First-principles data

In$_3$Al$_2$P$_3$As$_2$ (space group R3m) (pressure: 3 GPa) was studied in r2SCAN, where its lowest Γ-point phonon frequency excluding acoustic modes (imaginary reported as negative) equals 36.54 cm-1.